1. amorphous In-Zn oxide (In:Zn = 1:5), O atom (bonded to 4 Zn; 3.00 Å from the defect) at an O vacancy (charge 0; the missing O was bonded to 4 Zn; nearest metals Zn at 1.5 Å, Zn at 1.8 Å, Zn at 2.0 Å, Zn at 2.4 Å and Zn at 3.2 Å): HSE06 on r2SCAN geometries (remark: such values missed their lab check; a learned potential made the glass) ¹⁷O QCC (C_Q) 2.23 MHz
2. amorphous In-Ga-Zn oxide (In:Ga:Zn = 1:1:4), In atom (bonded to 5 O; 2.66 Å from the defect) at an O vacancy holding two H (charge +2; as one H on metal and a hydroxyl; the missing O was bonded to 1 In and 3 Zn; nearest metals Zn at 1.9 Å, Zn at 2.0 Å, Zn at 2.4 Å, In at 2.6 Å and Ga at 3.1 Å): LAK on r2SCAN geometries (remark: such values missed their lab check, which had only other elements; a learned potential made the glass) C_Q (e²qQ/h) of ¹¹⁵In 153 MHz
3. alpha-quartz O2Si, Nb_Si defect, overall spin moment 0 μB when the defect charge is +1, 1 μB when it is 0: r2SCAN + one-dimensional multiphonon theory with HSE06 coupling (remark: the carrier changes its orbital on the way; from an extrapolated curve; other routes probably dominate; depends on where the coupling is taken; such values missed their lab check badly, and real capture can be far faster) electron-capture cross section of the +1 charge state at 300 K, direct multiphonon process 3.8e-15 cm²
4. 2×1 reconstruction of the Si0.5Ge0.5 (100) surface terminated with one hydrogen per dimerized atom, reaction Mo(CO)6 → Mo(CO)5* + CO, lateral cell area 1.22 nm², under 10 Pa of gas: transition-state theory on HSE06-D3(BJ)//r2SCAN+rVV10 (remark: not checked against measurements; one random arrangement of the alloy) Arrhenius activation energy of the gaseous product's desorption step, 250 °C 0.15 eV, base-10 logarithm of the product desorption rate constant in s⁻¹ at 250 °C 12.4
5. RuAl(110) (clean surface), C atom (bonded to H, 2 C and Co; one of 6 alike) of intact adsorbed CoCp2, surface coverage 1.00 nm⁻²: RPBE ΔSCF on r2SCAN+rVV10 geometries (remark: not checked against measurements; partly dissociated, with a bond stretched by over 18%; at best metastable, as a reacted form is lower) ΔBE(C 1s) vs. C bonded to 4 H in gas-phase CH4, after adding the work function Φ of the adsorbate-free surface -1.87 eV
6. the aqueous cleavage of the Si-N bond of Si(NH2)2(OH)-NH2 (a cluster model of silicon nitride) by HF with H3O⁺, 3 further explicit waters, etchant at 1 mol/L, its parts already together, associative path: ωB97M-V/C-PCM//B3LYP-D4 (remark: this method missed its lab check; the change with temperature is unreliable; another path, with a much lower barrier, may be taken instead; ωB97M-V's Si-N barriers are far below those from measured etch rates) log10 of the per-bond transition state theory rate in s⁻¹ at 80 °C with 1 M preformed etchant complex 6.7
7. Ni + Nb system (two neutral atoms in free space), different orbitals for different spins, lowest state found: scalar-relativistic PBE0 (remark: unlike r2SCAN's) number of unpaired electrons (n_α − n_β) at r = 0.6 Å 3
8. Ti at the coincidence interface of Cu(111) with N-terminated wurtzite AlN(000-1), one solute atom per 0.72 nm², matched at 13:9 surface cells, rotated by 13.9°, AlN strained by -2.2% and -2.2%: DFT-PBEsol (remark: the same calculation in r2SCAN missed its lab check; an idealized interface, with no sites tried inside the AlN; the fracture surfaces are metastable; the conductor would break within itself first; includes a transfer of charge that parted faces wouldn't have) Rice-Wang strengthening energy per solute atom (positive = strengthening, negative = embrittling), solute remaining on the AlN surface -4.69 eV
9. MIM structure with a monoclinic ZrO2(010) dielectric, TiN(001) electrodes and 5.5 × 10¹⁴ cm⁻² of excess O, O atom (bonded to 1 Ti at 1.85 Å and 2 Zr at 2.11 to 2.29 Å; 1.1 Å from the defect's centre; 2.0 Å into the monoclinic ZrO2(010) from the electrode's outer plane) at an O vacancy (2.0 Å into the monoclinic ZrO2(010) from the electrode's outer plane) in a stack: PBEsol ΔSCF on r2SCAN geometries (remark: atoms' shifts narrowly missed their lab check; one small model of the interface; includes a wider rearrangement of the stack; atoms move off their sites; the defect has rebonded away from its first site; the shift's zero is unsure by a few tenths of an eV) O 1s CLS vs. the average BE 3–5.5 Å from the metal in defect-free m-ZrO2(010) -0.42 eV, O 1s initial-state BE shift relative to the average for atoms between 3 and 5.5 Å from the metal in pristine monoclinic ZrO2(010) 0.04 eV, O 1s ΔBE, final-state part (ref. mean line 3–5.5 Å from the metal in defect-free m-ZrO2(010)) -0.46 eV
10. SiF4 adsorbed on Si-terminated tetragonal MoSi2(112) precovered with 14.5 F per nm², 1.24 nm² cell: r2SCAN+rVV10//rev-vdW-DF2 (remark: the same calculation in rev-vdW-DF2 missed its lab check on clean surfaces; the surface itself rearranges; the layer rearranges into a lower form than its reference; the layer has a lower arrangement that the search missed; may include a further rebuilding of the surface) binding energy to the surface (negative if bound) -0.40 eV, adsorption energy difference from the bare surface (positive if weaker) -0.14 eV
11. HF2⁻-mediated Si–Si scission of SiH2(OH)-Si(SiH3)(GeH3)2 (a cluster representing SiGe) in aqueous medium, 3 added explicit waters, c(etchant) = 1 mol/L, along the associative path: ωB97M-V/SMD//B3LYP-D4 (remark: this method missed its lab check) ΔE_elec of the product complex vs. separated reactants -164.9 kJ/mol
12. post-reaction complex of the ligand exchange MoOCl4 + Al(C2H5)3 → MoO(C2H5)Cl3 + Al(C2H5)2Cl in the gas phase, spin multiplicity 1: r2SCAN-D4//ωB97X-D3(BJ) (remark: not checked against measurements) enthalpy relative to the separated reactants at 298 K -171.6 kJ/mol
13. amorphous Zr41Si11N48 with one Zr atom replaced by Ru, sample mean, one value per site: PBEsol on r2SCAN geometries (remark: not checked against measurements; a learned potential made the glass) substitutional formation energy referenced to bulk Ru and bulk Zr 4.03 eV
14. In-Ga-Zn oxide (amorphous, 1:1:2 metal atomic ratio), O atom (bonded to 2 Ga and 1 Zn at 1.84 to 2.15 Å), non-defective cell, melt-quench realization 3: DFT-r2SCAN (remark: such values missed their lab check; a learned potential made the glass) ¹⁷O QCC (C_Q) 4.93 MHz, electric-field-gradient (EFG) asymmetry η 0.12
15. reaction MoO2F2(g) + 2 H2(g) + 2/3 NH3(g) → Mo(s) + 1/3 N2(g) + 2 H2O(g) + 2 HF(g): CCSD(T) with measured sublimation enthalpies reaction enthalpy at 298 K -0.56 eV
16. wurtzite GaN [P63mc, no. 186], Re_Ga defect, overall spin moment 1 μB when the defect charge is +1, 0 μB when it is 0: DFT-r2SCAN (remark: one charge would lose its carrier to a band; such barriers missed their lab check, and real ones can be far lower) classical barrier to electron trapping by the defect in charge state +1, from configuration-coordinate curves 0.12 eV, Marcus activation energy for electron capture by the defect in charge state +1 0.12 eV, Marcus barrier height for hole trapping at the defect with charge 0 2.09 eV
17. In-Ga-Zn oxide (amorphous, 1:3:2 metal atomic ratio), Zn atom (bonded to 4 O at 1.96 to 2.03 Å), non-defective cell, melt-quench realization 4: DFT-r2SCAN (remark: such values missed their lab check; a learned potential made the glass) ⁶⁷Zn NMR quadrupolar coupling parameter C_Q 18.0 MHz, electric-field-gradient (EFG) asymmetry η 0.53
18. gas-phase dissociative ionization e⁻ + GaBr3(thf) → GaBr3⁺ + THF + 2 e⁻, thf: tetrahydrofuran: B2GP-PLYP-D3(BJ)//ωB97X-D3(BJ) (remark: not checked against measurements) reaction threshold energy from thermochemistry at 0 K 11.58 eV
19. polar orthorhombic ZrO2(111) thin film (space group Pca2_1) with molybdenum (111) top and bottom electrodes shorted together, monodomain film of 6 cation layers, body-centered cubic molybdenum strained to match it, abrupt interfaces, cubic fluorite as the nonpolar reference: HSE06 band edges on the r2SCAN+rVV10 line-up (remark: this method missed its lab check; the electrode is strained by up to 6.8%) n-type Schottky barrier with polarisation pointing away from the interface 1.16 eV, n-type Schottky barrier with polarisation pointing towards the interface 1.52 eV, φ_Bp at the interface where P points from the electrode into the film 4.38 eV, hole Schottky barrier height with polarization pointing toward the interface 4.03 eV
20. B3 AlP, As_P defect, neutral point defects, number density 1·10²⁰ cm⁻³: HSE06 (partly with r2SCAN force constants) + T-matrix and Boltzmann transport (remark: the same calculation in r2SCAN missed its lab check) avg. phonon-defect scattering rate (ΔIFC only, f = 1 THz) 0.00097 ns⁻¹, avg. phonon-defect scattering rate (ΔIFC only, f = 1.5 THz) 0.0061 ns⁻¹, avg. phonon-defect scattering rate (ΔIFC only, f = 2 THz) 0.027 ns⁻¹, avg. phonon-defect scattering rate (ΔIFC only, f = 3 THz) 0.33 ns⁻¹, avg. phonon-defect scattering rate (ΔIFC only, f = 4 THz) 2.7 ns⁻¹, avg. phonon-defect scattering rate (ΔIFC only, f = 6 THz) 4.4 ns⁻¹
21. SiI3N(C(CH3)(NCH3))(CH3)* → Me-amd* + SiI3* on the Si-terminated CoSi2(111) surface, Me-amd: N,N'-dimethylacetamidinate: harmonic transition-state theory on rev-vdW-DF2 (remark: this method missed its lab check on barriers; only an estimate, as no saddle converged) log10 k_b (s⁻¹ per site, unit coverages) at 300 °C -6.8, common logarithm of the reaction probability per molecule striking the surface from the gas at 300 °C -6.6
22. Cu2O(100) with a bridging OH density of 5.6 nm⁻², as a model of the native oxide on Cu, bis(ethylcyclopentadienyl)ruthenium adsorbed on a full inhibitor layer of aniline (bound by aniline + OH* → C6H6N* + H2O; 4.2 per nm²), less one molecule per cell,, surface cell area 1.43 nm²: transition-state theory on rev-vdW-DF2//r2SCAN+rVV10 (remark: not checked against measurements; with estimated vibrations) Arrhenius activation energy of molecular desorption at 250 °C 0.58 eV, base-10 logarithm of the rate constant for desorption of the intact molecule in s⁻¹ at 150 °C 11.4, base-10 logarithm of the rate constant for desorption of the intact molecule in s⁻¹ at 250 °C 12.7
23. formation of cyclo[C(CHCH)CCHCHCH]* and H* from cyclo[C(CHCH)CHCHCHCH]* on the Ir(211) facet: harmonic transition-state theory on optB88-vdW//rev-vdW-DF2 (remark: the same calculation in rev-vdW-DF2 missed its lab check on barriers) log10 of the forward rate constant in s⁻¹ at 200 °C 4.7, log10 of the forward rate constant in s⁻¹ at 300 °C 6.2, log10 of the forward rate constant in s⁻¹ at 400 °C 7.3, log10 k_b (s⁻¹ per site, unit coverages) at 300 °C 3.9
24. AlCo [Pm-3m, no. 221]: DFT-PBEsol (remark: not checked against measurements) area-normalised bulk conductance in the ballistic limit ([010] direction, 300 K) 0.486 ×10¹⁵ S/m²